Calculated properties

We ran HSE06 on NiWAs2 in P63/mmc (lattice parameters set to NiWP2 values) and found that its calculated bandgap is 0.00 eV.

When Ti2Ag3 in I4/mmm (at 5 GPa) is calculated with HSEsol, the calculated bandgap is 0.00 eV.